GW (G0W0 from r2SCAN) gives ruthenium oxide (RuO4) (space group #15) (external pressure of 3 GPa) a theoretical smallest direct gap of 4.418 eV.
HSE06 hybrid DFT predicts that hafnium zirconium tungsten selenide (HfZrWSe6) (space group #149) has a theoretical energy band gap of 0.00 eV.
r2SCAN meta-GGA predicts that Nb7Ni intermetallic (space group #166) (uniaxial strain ∥ [11-20]: -1%) has an avg. transverse strain εT of 0.369 %.
HSE06 hybrid DFT predicts that ordered Hf0.5Ti0.5MoO5 (space group #2) has a theoretical smallest direct gap of 3.919 eV and a hole conductivity effective mass (directional harmonic mean) of 0.646 m_0.
SG4 gives AuGe4P2 (space group #12) an atomic volume of 19.0 A^3/atom.
rMS-RPBEl predicts that indium magnesium antimonide (InMgSb) (space group #160) (ε_biax = -1.2% in the (0001) plane) has a density of states N(E) averaged over approximately EF ± 0.2 eV of 0.329 states/eV per atom.
r2SCAN meta-GGA gives lead cadmium tin selenide (Pb6CdSnSe8) (space group #10) ([100] axis strained by -1.5%, remaining dimensions unchanged) an E_strain of 1.885 meV per atom and an applied uniaxial stress (σ > 0 for tension) of -1.351 GPa.
HSE06 hybrid DFT predicts that silver indium selenide (AgInSe2) (space group #166) has a heat of formation of -0.44 eV/atom. Measurements on AgInSe2 (I-42d) find a formation enthalpy of -241.8 kJ/mol.